When Fe₆GaGe (P4/mmm) (+3% biaxial strain parallel to (001)) is calculated with WC, the magnetization M is 1.69 Bohr magnetons per atom.
When HgAg₄ (Immm) is calculated with HSE12, the theoretical bandgap is 0.00 eV.
We ran DFT-PBEsol on hexagonal Al₄SiC₄ (at 1.5 gigapascals) and found that its effective mass of electrons is 0.32 m_0.
When RhCoRu₂Ni₂ (Cm) is calculated with DFT-PBEsol, the near-Fermi-level density of states (DOS, window half-width ≈ 0.4 eV) is 1.436 states/eV per atom, the degree of spin polarisation around EF is -7.22 % and the maximum site-projected spin moment is 1.363 μB.